Calculated properties

Task: estimate the r2SCAN ΔSCF result for an In atom (with a share of the trapped electrons; neighbours O at 2.08, 2.23, 2.29 and 2.34 Å; nearest metal In at 2.87 Å; 2.04 Å from the defect) at an O vacancy holding one H (charge -1; as H on metal; the missing O was bonded to 4 In; nearest metals In at 2.0 Å, In at 2.1 Å, In at 2.3 Å, In at 2.4 Å and In at 3.8 Å) in amorphous In-Ga oxide (In:Ga = 1:1) (remark: not checked against measurements; a learned potential made the glass; it may ionize in a larger cell; metals trap two of the electrons, and in HSE06 such forms are almost never as stable as charge +1; without the cell's charged background, about 0.2 eV higher per unit of positive charge).
Answer: XPS chemical shift ΔEb of the In 3d level relative to its mean in the defect-free film -0.89 eV